First-principles data

formula & space group & method & result \\
\hline
orthorhombic Na2SrHgSb2 & Pmc21 & r2SCAN+rVV10 & Fermi-level density of states g(E_F) in the presence of SOC 0.004 per eV per atom \\
YPdAl4Ge2 & R-3m & r²SCAN & density of states at the Fermi energy 0.19 per eV per atom \\
tetragonal LaTiPt2Cu & I-4m2 & r²SCAN & number of electrons in occupied 5d states per La atom 2.2; E_F-referenced center of mass of the occupied La 5d partial DOS -2.86 eV; number of electrons in occupied 4f states per La atom 0.2; E_F-referenced center of mass of the occupied La 4f partial DOS -2.44 eV; number of electrons in occupied 3d states per Ti atom 2.8; E_F-referenced center of mass of the occupied Ti 3d partial DOS -2.31 eV \\
cubic NdZn & Pm-3m & r²SCAN & imaginary part of the interband dielectric function at 3 eV 13; imaginary part of the interband dielectric function at 5 eV 4.5 \\